| crystal | space group | system | functional | remark | result |
|---|---|---|---|---|---|
| HfNbSe4 | - | Br_Se defect (next to 1 Hf and 2 Nb) in a sheet, x_Br = 6.25% | PBE | doubtful: the cells may differ in a second way, such as a distortion that only some of them made, so their differences needn't come from the stated change | N(E) within ~0.4 eV of E_F 0.352 states/eV per atom |
| cubic Li2PdAl | F-43m, no. 216 | neutral Li_Pd defect, supercell size: 32 atoms | PBE | doubtful | N(E) within ~0.4 eV of E_F 0.366 states/eV per atom |
| trigonal Pt5S2Se8 | P-3m1, no. 164 | neutral Se_S defect, supercell size: 45 atoms | r2SCAN | - | N(E) within ~0.4 eV of E_F 0.209 states/eV per atom |
| BaSrNb2O6 | Fm-3m | - | PBE | doubtful | N(E) within ~0.4 eV of E_F 0.277 states/eV per atom |
| FeN | I-4m2 | Se substituting for N, under +2.4% of biaxial strain in the (001) plane, 6.25% Se | PBEsol | - | N(E) within ~0.4 eV of E_F 0.658 states/eV per atom |
| monoclinic HfZr2TiN4 | P2/m, no. 10 | Pb_Zr defect (site 2 of 2), site fraction 1/8 | r2SCAN | - | N(E) within ~0.4 eV of E_F 0.339 states/eV per atom |
| ZrWS4 | Pc | - | GFN1-xTB (tight binding) | - | N(E) within ~0.4 eV of E_F 0.800 states/eV per atom |
| cubic LiPdAl2 | Fm-3m, no. 225 | - | PBEsol | - | N(E) within ~0.4 eV of E_F 0.225 states/eV per atom |
| monoclinic IrPtNi2Si4 | Pm, no. 6 | Pd_Ni defect (site 2 of 2), -1% biaxial strain in the (100) plane (indexed on the ordered cell), 12.5% Pd doping | SCAN | - | N(E) within ~0.4 eV of E_F 0.244 states/eV per atom |
| trigonal Sn2S2SeTe | P3m1, no. 156 | Al_Sn defect (next to 3 S and 3 Se), site fraction 1/8 | r²SCAN+rVV10 | - | N(E) within ~0.4 eV of E_F 0.216 states/eV per atom |
| B2 LiMg | Pm-3m | - | PBEsol | - | N(E) within ~0.4 eV of E_F 0.415 states/eV per atom; Voigt–Reuss–Hill shear modulus 17.32 GPa; Young's modulus E in the Hill approximation 42.68 GPa; Poisson's ratio (Hill) 0.232; longitudinal acoustic velocity (polycrystalline average) 6.178 km/s; transverse acoustic velocity v_T in polycrystalline form 3.648 km/s |
| hexagonal TaNbN2 | P-6, no. 174 | O_N defect, site fraction 1/18 | r2SCAN | - | N(E) within ~0.4 eV of E_F 0.145 states/eV per atom |
| monoclinic SnGe7Si2 | Cm, no. 8 | neutral Ge_Si defect (next to 3 Ge and 1 Sn), supercell size: 40 atoms | GFN1-xTB (tight binding) | - | N(E) within ~0.4 eV of E_F 0.085 states/eV per atom |
| TiZrCN | P4mm | B substituting for C (next to 5 Ti and 1 Zr), 1 in 8 | SCAN | - | N(E) within ~0.4 eV of E_F 0.229 states/eV per atom |
| TaWS2Se2 | P3m1 | neutral S vacancy (next to 3 W), 24-atom cell | PBE+D3(BJ) | - | N(E) within ~0.4 eV of E_F 0.405 states/eV per atom |
| hexagonal NaLiHg | P-6m2, no. 187 | neutral V_Hg defect, supercell size: 36 atoms | PBE | - | N(E) within ~0.4 eV of E_F 0.464 states/eV per atom |
| spinel LiTi2O4 | - | - | AM05 | - | N(E) within ~0.4 eV of E_F 0.335 states/eV per atom |
| monoclinic Hf2Ta2NbC5 | Cm, no. 8 | neutral V_C defect (next to 3 Hf and 3 Nb), supercell size: 30 atoms | PBE | doubtful: it relaxed to a cell whose proportions differ from the given one's by over 8% | N(E) within ~0.4 eV of E_F 0.249 states/eV per atom |
| trigonal Pt4S3Se5 | P3m1, no. 156 | P_S defect (site 1 of 3), site fraction 1/9 | rev-vdW-DF2 | - | N(E) within ~0.4 eV of E_F 0.203 states/eV per atom |
| trigonal Hf3CN2 | P-3m1, no. 164 | - | LDA | - | N(E) within ~0.4 eV of E_F 0.262 states/eV per atom |
| tetragonal Pt5TlSi | P4/mmm, no. 123 | neutral Pt_i defect, biaxially strained by +2.25% in the (001) plane (ordered-cell indices), supercell of 28 atoms | PBEsol | - | N(E) within ~0.4 eV of E_F 0.458 states/eV per atom |
| tetragonal CuBi2 | I4/mcm, no. 140 | Pt_Cu defect, site fraction 1/8 | PBEsol | - | N(E) within ~0.4 eV of E_F 0.470 states/eV per atom |
| hexagonal WSiC2 | P63mc, no. 186 | Cr_W defect, site fraction 1/8 | PBE | - | N(E) within ~0.4 eV of E_F 0.425 states/eV per atom; near-E_F spin polarization 4.92 %; total spin magnetic moment of the cell 1.571 μ_B; largest atomic spin magnetic moment 1.266 μ_B |
| cubic MoCoSi | F-43m, no. 216 | Pb_Mo defect, site fraction 1/8 | PBEsol | doubtful | N(E) within ~0.4 eV of E_F 0.786 states/eV per atom |
| hexagonal TaWTe4 | P-6m2, no. 187 | neutral Ta_W defect, supercell size: 24 atoms | r²SCAN+rVV10 | doubtful | N(E) within ~0.4 eV of E_F 0.552 states/eV per atom |
| WTe2 | Pmn21 | neutral Te vacancy (site 1 of 4), 24-atom cell | rev-vdW-DF2 | - | N(E) within ~0.4 eV of E_F 0.329 states/eV per atom |
| TiHf3C3N | R3m | neutral Hf vacancy (site 1 of 3), 32-atom cell | r2SCAN | - | N(E) within ~0.4 eV of E_F 0.219 states/eV per atom |
| α-Zr(11-20) | - | 8.0 Å thick layer | LDA | - | N(E) within ~0.4 eV of E_F 1.484 states/eV per atom |
| monoclinic NiPt3Si4 | Pm, no. 6 | - | AM05 | - | N(E) within ~0.4 eV of E_F 0.278 states/eV per atom |
| PbSi2Ge3 | Imm2 | As substituting for Ge (next to 2 Pb and 2 Si), 6.67% As | PBEsol | - | N(E) within ~0.4 eV of E_F 0.160 states/eV per atom |
| tetragonal Sn3Ge | P-4m2, no. 115 | - | PBE | - | N(E) within ~0.4 eV of E_F 0.125 states/eV per atom; ΔE_mix vs. Fd-3m Ge and Fd-3m Sn 34.07 meV/atom |
| trigonal TaHf5CN5 | P3m1, no. 156 | - | PBE | - | N(E) within ~0.4 eV of E_F 0.275 states/eV per atom |